We ran HSE06-D3(BJ)//r²SCAN+rVV10 on (ethylcyclopentadienyl)(pyrrolyl)ruthenium adsorbed on a full inhibitor layer of bis(dimethylamino)dimethylsilane (bound by SiMe2(NMe2)2 + H* → SiC4H12N* + C2H7N; 0.7 per nm²) on methylated amorphous SiO2 with 2.8 × 10¹⁴ Si-CH3/cm² and 1.4 × 10¹⁴ OH/cm² (SiOCH model) (1.45 nm² cell) (remark: not checked against measurements; one patch of a glass that a learned potential made; the slab may have a lower form) and found that its adsorption energy for molecular (undissociated) adsorption, negative if favourable is -0.80 eV. When C on N's site next to a vacancy of Al in wurtzite AlN (P63mc) (charge -1, spin 1/2, about Cs symmetry, nucleus: N with 3 Al at 1.87 to 1.89 Å, with the most spin) is calculated with DFT-HSE06 (remark: this charge is never the stable one), the p contribution to the site's PAW-sphere spin magnetisation is 0.501 electrons. We ran DFT-r2SCAN on interstitial H in amorphous In-Ga-Zn oxide (In:Ga:Zn = 1:3:2) (168-atom sample no. 6) (remark: a learned potential made the glass; the activation energy is too high, to judge by measurements) and found that its effective long-range hopping barrier with the deepest site as energy zero, charge +1 is 1.24 eV. When YWC2 (Pnma) (r2SCAN structure, axes b < a < c) is calculated with r²SCAN+SOC + Boltzmann transport with a constant mean free path (remark: the same calculation in r2SCAN missed its lab check; the mean Hall coefficient's sign depends on the scattering that is assumed; so anisotropic that a polycrystal's value can lie far from the mean), the ordinary low-field Hall coefficient R_H for B ∥ a at 295 K (negative for electrons) is -0.306 ×10⁻¹⁰ m³/C, the weak-field ordinary Hall coefficient at 295 K with the magnetic field along the b axis is -12.8 ×10⁻¹⁰ m³/C, the ordinary Hall coefficient R_0 in the low-field limit (T = 295 K, H ∥ c, negative for electrons) is 6.44 ×10⁻¹⁰ m³/C and the ordinary R_H at 295 K (low-field limit, directional average, negative if electron-like) is -2.21 ×10⁻¹⁰ m³/C. When the O atom (of those within 4 Å) whose 1s level changes most at an O vacancy (charge +2) in a-InGaZnO (In:Ga:Zn = 3:1:2) is calculated with r²SCAN with a full core hole (remark: such values missed their lab check; a learned potential made the glass; some sites include a lasting rearrangement of the glass), the centroid energy E_c of the O K-edge X-ray absorption spectrum (integration window 528–548 eV, 1 eV broadening, measured ZnO peak as energy calibrant, largest value for 16 sites) is 538.94 eV, the O K-edge NEXAFS centroid variability between sites (1 SD, n = 16) is 0.28 eV, the avg. O K-edge XAS ΔE_onset (16 sites, ref. same atom without defect) is -0.02 eV, the shift in the O K-edge onset energy relative to the same atom in the defect-free structure, lowest value among 16 sites is -0.76 eV, the maximum signed shift among 16 sites of the O K-edge NEXAFS onset from that of the same atom in the defect-free cell is 0.62 eV and the spread (1 s.d.) of the X-ray absorption onset shift at the oxygen K edge among 16 sites is 0.41 eV. We ran PBE0-D3(BJ) on the gas-phase reaction TaMeCl4 → TaCl4 + Me and found that its ΔH_diss(298 K) of the bond is 224.0 kJ/mol and its entropy change of the reaction at 298 K and 1 bar is 158 J/(mol K). We ran PBEsol on r²SCAN geometries on a recoiling O atom in Al2O3 (corundum structure, bonded to 4 Al, 190-atom cell at 0 K, kicked along [0.96 -1 0.04 0.74], 29° from pointing at a bonded neighbour, on a line that passes 0.8 Å from the O atom 2.6 Å ahead, one trajectory after a recoil of 46.9 eV) (remark: not checked against measurements) and found that its excess potential energy ΔE_pot over the pristine lattice at the trajectory's highest-energy snapshot is 32.27 eV. We ran PBEsol at r²SCAN's lattice on the F_{O}-H_{i} complex in ferroelectric orthorhombic HfO2 (charge 0, at a 3-fold site of O, C1 symmetry, local vibrational mode: the highest of 3) and found that its harmonic wavenumber is 1554 1/cm. We ran optB88-vdW//rev-vdW-DF2 on SiHBr2 on tetragonal WSi2(112) with Si termination (remark: the same calculation in rev-vdW-DF2 missed its lab check; some starts fell apart, so it may be short-lived) and found that its formation energy taking HBr(g), SiH4(g) and H2(g) as reference states is -2.81 eV. We ran DFT-PBEsol on wurtzite AlN with Sc on 25% of the cation sites ((0001) film at +1% biaxial strain, one quasi-random Al36Sc12N48 cell) (remark: not checked against measurements) and found that its stiffened longitudinal acoustic velocity along c is 8.83 km/s. When the gas-phase dissociative ionization e⁻ + P(OEt)2 → P(OEt)⁺ + OEt + 2 e⁻ is calculated with PBE0-D3(BJ)//ωB97X-D3(BJ) (remark: not checked against measurements; a structure keeps a stray imaginary mode), the thermochemical onset at 0 K is 11.22 eV. We ran LAK on r²SCAN geometries on an O atom (bonded to 1 In and 3 Zn; 2.81 Å from the defect) at an O vacancy holding one H (charge -1; as H on metal; the missing O was bonded to 2 Ga and 1 Zn; nearest metals Ga at 1.4 Å, Ga at 1.4 Å, Zn at 1.9 Å, Ga at 3.8 Å and In at 3.8 Å) in low-density a-InGaZnO4 (ρ = 5.24 g/cm³) (remark: such values missed their lab check; a learned potential made the glass; metals trap two of the electrons, and in HSE06 such forms are almost never as stable as charge +1) and found that its ¹⁷O quadrupole coupling C_Q (eQV_zz/h) is -0.91 MHz. When the band of the Si-H stretch of SiH bonded to Ge and two Si (one mode per cell) at the reacting site before the step H* + H* → H2(g) (at two bonded surface atoms (Ge-H and Ge-H)) on Si(110):H (1.3 nm² cell) is calculated with r²SCAN+rVV10, the harmonic wavenumber is 2151 1/cm, the anharmonicity-corrected wavenumber (Morse model) is 2071 1/cm and the harmonic wavenumber with deuterium substituted for hydrogen is 1547 1/cm. When NiSi2-on-NiSi2(111) thermal ALD (Si-terminated starting surface, Ni(CH2CHCH2)2 pulse, then SiHCl3 pulse, then H2 pulse) (doses: 10 Pa for 2 s then 100 Pa for 10 s then 100 Pa for 10 s, with 5 s purges) is calculated with a mean-field microkinetic model on optB88-vdW//rev-vdW-DF2 (worse than guessing on published processes) (remark: this model missed its lab check; growth from the precursor alone may be false; the model has no sink for the precursor's carbon, so any that stays limits growth; saturation is unsure, as dense layers rebuild the surface; unlimited, CVD-like growth from an endless supply of gas, off the film's composition, with solid C favoured), the net Ni growth per cycle at 400 °C is 420 atoms/nm² and the net Si growth per cycle at 400 °C is 1.1 atoms/nm². We ran DFT-r2SCAN on Al2O3/Al0.25Ga0.75N(0001) interface with a nearby nitrogen vacancy (6.1 Å into the Al0.25Ga0.75N from interface 2, the N face, (000-1), of Al0.25Ga0.75N against Al2O3, at a site bonded to 1 Al + 3 Ga) (remark: one site in one model; one charge is only metastable; the same calculation in HSE06 missed its lab check) and found that its 0/-1 CTL relative to the Al0.25Ga0.75N VBM is 2.97 eV. When the superlattice extrinsic stacking fault on (1 1 1) with displacement vector 1/3[-1 -1 2] on each of two planes in L12 Al3Sc is calculated with PBEsol + Landauer transport (remark: the same calculation in r2SCAN missed its lab check on pure metals' clean boundaries), the RA is 0.887 fΩ m², the mean electron reflection probability is 32.6 % and the Landauer conductance per unit area is 0.3676 ×10¹⁵ S/m². We ran transition-state theory on ωB97M-V//r²SCAN+rVV10 on the reaction C4H9S* + H2 → BuSH + H* at a full inhibitor layer of butanethiol (bound by BuSH + OH* → C4H9S* + H2O; 3.0 per nm²) on hydroxylated monoclinic ZrO2(-111) facet bearing 4.5 bridging OH groups per square nanometer (1.33 nm² cell, gas at 10 Pa) (remark: r2SCAN+rVV10 missed its lab check on layers' densities and losses; a higher saddle may lie on the way; the loss may only thin the layer; the reference surface relaxed to a lower form; the surface rearranged as it relaxed) and found that its log10 of the net turnover frequency in s⁻¹ at 150 °C, neglecting competing reactions is -14.2, its log10 of the net turnover frequency in s⁻¹ at 250 °C, neglecting competing reactions is -9.9, its log10 of the net turnover frequency in s⁻¹ at 350 °C, neglecting competing reactions is -7.1 and its log10 of the net turnover frequency in s⁻¹ at 450 °C, neglecting competing reactions is -5.0. We ran DD-PBE0 on r²SCAN geometries on aluminum interstitial in amorphous HfSiO4 (charge +3, Fermi level at mid-gap, mean over cells' lowest sites) (remark: not checked against measurements; a learned potential made the glass) and found that its solution energy referenced to the isolated Al atom is -6.93 eV. When a Ga atom (neighbours O at 1.82, 1.84 and 1.94 Å; nearest metal In at 3.14 Å; 1.57 Å from the defect) with the most spin in its sphere at an O vacancy (charge +1; the missing O was bonded to 2 In and 1 Ga; nearest metals Ga at 1.6 Å, In at 2.5 Å, In at 2.6 Å, Zn at 2.9 Å and Ga at 2.9 Å) in a-InGaZnO (In:Ga:Zn = 2:3:1) is calculated with LAK on r²SCAN geometries (remark: a learned potential made the glass; this form is never the stable one in HSE06), the s-orbital spin population in the atom's PAW sphere is 0.106 electrons, the p spin population ρ_p inside the atom's PAW sphere is 0.097 electrons and the on-site d spin population (PAW sphere) is 0.010 electrons. When the midpoint of the 1/6[11-2](111) slip path in a random fcc Al0.917Zn0.083 alloy (without segregation) is calculated with DFT-r2SCAN (remark: not checked against measurements), the E_GSF is 208 mJ/m². We ran PBE0-D3(BJ)/SMD//B3LYP-D4 on Si–O bond cleavage in SiF3-OAs(OH)2 (a cluster model of As-doped oxide) by HF2⁻ in aqueous solution (3 further explicit waters, etchant at 1 mol/L, associative path) (remark: this method missed its lab check; the change with temperature is unreliable) and found that its log10 of the reaction rate per bond in 1/s from the Eyring equation at 80 °C with 1 M etchant is 5.9. When the reaction Ge-H* + InMe3 → Ge-InMe2* + CH4 (ligand exchange on a hydrogen-ended surface) on Ge(100)-(2×1), with one H on each dimer atom (1.28 nm² cell) is calculated with transition-state theory on rev-vdW-DF2//r²SCAN+rVV10 (remark: not checked against measurements), the log₁₀ of the first-order rate constant for reaction from the adsorbed state, in s⁻¹, at 300 °C is 5.8 and the log₁₀ of the first-order rate constant for reaction from the adsorbed state, in s⁻¹, at 400 °C is 6.8. We ran DFT-HSE06 on CH on S's site in free-standing monolayer 2H-MoS2 (remark: such values missed their lab check) and found that its trap level E_t − E_v (0/−) is 0.58 eV, its trap depth E_c − E_t (0/−) is 1.64 eV and its Fermi-level position of the 0/-1 charge-state transition, with the vacuum level as zero is -5.80 eV. When the fcc Cu Σ9 (221)[1-10] symmetrical tilt grain boundary containing Ni (substituting for Cu, 2.61 solute atoms per nm²) is calculated with DFT-r2SCAN (remark: the solute's site lies off the boundary plane), the shortest Ni–Cu interatomic distance is 2.44 Å, the nickel solute charge by Bader partitioning is -0.08 e and the Δδ_n (normal expansion, relative to clean GB) is -0.01 Å.